Calculated properties

r2SCAN meta-GGA gives La2NiSnO6 (P2_1/c) a volume per atom of 12.9 Å3/atom.